DFT results

Formula & Space group & Method & ⟨d⟩ from the Ga site to its 3 NNs [angstrom] \\
\hline
La4Ga4SeS & C2/m & r²SCAN & 2.513 \\